Computed values

According to HISS, Ga1 Mg1 Ni1 Ru1 [F-43m] has a theoretical band gap of 0.0 eV. According to PBEsol+DMFT, Cr1 Mg1 O3 [R-3] has a theoretical band gap of 0.0 eV.